compound	space group	method	computed energy band gap [eV]
VGe2I6	C2/m	rVV10	0.92